compound, case, theory, remark, result
LaIr2/InAs (110) Schottky junction, -, r²SCAN with HSE06 band edges, this method failed its lab check, barrier height ΦBn -0.67 eV; barrier height ΦBp 0.92 eV
monolayer HfSe2 on Re(0001), -, r²SCAN+rVV10 with HSE06 band edges, "this method failed a lab check: a barrier's change between two contacts, against spectra", barrier height ΦBn 0.216 eV; barrier height ΦBp 0.92 eV
HfC/GaSb (100) Schottky junction, -, r²SCAN with HSE06 band edges, this method failed a lab check: a barrier's change between two contacts on one III–V crystal; this method failed a lab check: a barrier's change between two nitrides or other such compounds on Si or Ge, barrier height ΦBn 0.25 eV; barrier height ΦBp 0.29 eV
Cr3Si/c-BN (110) Schottky junction, -, r²SCAN with HSE06 band edges, this method failed its lab check, barrier height ΦBn 3.17 eV; barrier height ΦBp 2.61 eV
TmAu (111)/K2S (111) Schottky contact, -, r²SCAN+rVV10 with HSE06 band edges, this method failed a lab check: a barrier's change between two metals on one substrate; 4f levels left out, barrier height ΦBn 0.02 eV; barrier height ΦBp 3.33 eV
"Er5Si3 on Si(001), with segregated N", -, r²SCAN with HSE06 band edges, this method failed its lab check; 4f levels left out, barrier height ΦBn 0.27 eV; barrier height ΦBp 0.85 eV
monolayer α-In2Se3 (octahedral In down) on TiS2, -, r²SCAN+rVV10 with HSE06 band edges, "this method failed a lab check: a barrier's change between two contacts, against spectra", barrier height ΦBn 0.475 eV; barrier height ΦBp 1.063 eV
TaB2 (10-11)/t-ZrO2 (100) Schottky contact, -, r²SCAN+rVV10 with HSE06 band edges, this method failed a lab check: a barrier's change between two metals on one substrate, barrier height ΦBn 1.59 eV; barrier height ΦBp 4.10 eV
ScIr2/GaN (0001) Schottky junction, -, r²SCAN with HSE06 band edges, this method failed its lab check, barrier height ΦBn 0.81 eV; barrier height ΦBp 2.34 eV
K (110)–Mg-terminated cubic perovskite-structured KMgF3 (001) interface, -, r²SCAN+rVV10 with HSE06 band edges, -, barrier height ΦBn 1.79 eV
La3Sn7/GaSb (100) Schottky junction, -, r²SCAN with HSE06 band edges, this method failed its lab check, barrier height ΦBn 0.08 eV; barrier height ΦBp 0.46 eV
Mg2La on AlGaSb2(110), -, r²SCAN with HSE06 band edges, this method failed its lab check, barrier height ΦBn 0.25 eV; barrier height ΦBp 0.60 eV
Co2MnSi (110)/YScO3 (100) Schottky contact, -, r²SCAN+rVV10 with HSE06 band edges, this method failed a lab check: a barrier's change between two metals on one substrate, barrier height ΦBn 2.77 eV; barrier height ΦBp 3.53 eV
CuSe2 (010)/CaF2 (111) Schottky contact, -, r²SCAN+rVV10 with HSE06 band edges, this method failed a lab check: a barrier's change between two metals on one substrate, barrier height ΦBn 4.98 eV; barrier height ΦBp 4.52 eV
"Sc5Si3/Si (111) Schottky junction, with interfacial Y", -, r²SCAN with HSE06 band edges, this method failed its lab check, barrier height ΦBn 0.14 eV; barrier height ΦBp 0.98 eV
Mg_Ga at the ErAs(001)/GaAs(001) interface with As termination, 1.56×10¹⁴/cm², DFT (r2SCAN), the Fermi level reaches a band edge; an idealized interface; this method failed its lab check on Si and Ge, ΦBn 0.98 eV; hole barrier height -0.02 eV